Calculated properties

When the PrPt₂ (100)/Ag₂ZnSnS₄ (001) interface is calculated with r²SCAN+rVV10 (remark: this method failed a lab check: work of separation), the W_sep is 2.53 J m-2.
When P-3m1 Sb2Te(0001) on Im-3m V(111) is calculated with r²SCAN+rVV10, the W_sep is 3.00 J m-2, the shortest nearest-neighbor distance across the interface is 2.64 Å and the V_CPD is 0.178 eV.
We ran r²SCAN+rVV10 on the PaAs (100)/CaZn₂As₂ (101̄1) interface (remark: this method failed a lab check: work of separation) and found that its W_sep is 1.26 J m-2.
When bilayer Mg2Al2S5 is calculated with r²SCAN+rVV10 (remark: this method failed a lab check: work of separation), the work of separation W_sep is 0.245 J m-2.
When the InGaO₃ (112̄0)/AgBr (100) interface is calculated with r²SCAN+rVV10, the W_sep is 0.961 J m-2, the shortest nearest-neighbor distance across the interface is 2.42 Å and the interface dipole barrier is -0.0775 eV.
When the Y₂SiO₅ (201̄)/MoSe₂ (0001) interface is calculated with r²SCAN+rVV10, the W_sep is 0.382 J m-2, the shortest nearest-neighbor distance across the interface is 2.72 Å and the interface dipole barrier is 0.102 eV.
We ran r²SCAN+rVV10 on P41212 MgAs4(101) on P42/mnm TiO2(100) and found that its W_sep is 0.604 J m-2, its shortest nearest-neighbor distance across the interface is 1.93 Å and its interface dipole barrier is -0.845 eV.
We ran r²SCAN+rVV10 on Pd(111) on NaCl(110) (rock salt structure) (remark: this method failed a lab check: a work of adhesion's change between two substrates) and found that its W_sep is 0.720 J m-2, its work of adhesion (limited to the metal's work of cohesion) is 0.719 J m-2 and its equilibrium wetting angle θeq is 128 °.
When the NiAl (110)/BAs (110) interface is calculated with r²SCAN+rVV10 (remark: this method failed a lab check: work of separation), the W_sep is 2.01 J m-2.
When Pnma MgB4(001) on P63/mmc MoSe2(0001), fit 2 is calculated with r²SCAN+rVV10, the W_sep is 0.545 J m-2, the shortest nearest-neighbor distance across the interface is 2.78 Å and the interface dipole barrier is -0.807 eV.
When MoN (101̄1) (δ-MoN structure) covered by Ag (001) is calculated with r²SCAN+rVV10, the W_sep is 2.03 J m-2, the work of adhesion (limited to the metal's work of cohesion) is 2.03 J m-2, the equilibrium wetting angle θeq is 55.7 ° and the interlayer distance at the interface is 2.09 Å.
When a bilayer of PdSeS is calculated with r²SCAN+rVV10 (remark: this method failed a lab check: work of separation), the work of separation W_sep is 0.407 J m-2.
We ran r²SCAN+rVV10 on the MgS (100)/monoclinic Ga₂O₃ (100) interface and found that its W_sep is 0.475 J m-2, its shortest nearest-neighbor distance across the interface is 2.24 Å and its interface dipole barrier is -0.238 eV.
We ran r²SCAN+rVV10 on P-3m1 ZrTe2(0001) on Fm-3m Cu(111) and found that its W_sep is 1.15 J m-2, its shortest nearest-neighbor distance across the interface is 2.53 Å and its V_CPD is 0.00472 eV.
We ran r²SCAN+rVV10 on the FeAl₆ (100)/Cu (110) interface and found that its W_sep is 3.43 J m-2, its shortest nearest-neighbor distance across the interface is 2.36 Å and its V_CPD is -0.556 eV.
We ran r²SCAN+rVV10 on the InSe (0001) [P6₃/mmc]/RbI (100) interface and found that its W_sep is 0.195 J m-2, its shortest nearest-neighbor distance across the interface is 3.80 Å and its interface dipole barrier is 0.262 eV.